Computed values

Calculations on NbMoS2Se2 (space group P3m1) (-2.4% biaxial strain in the (0001) plane) with GFN1-xTB (tight binding) yield a V/N of 17.2 A^3/atom.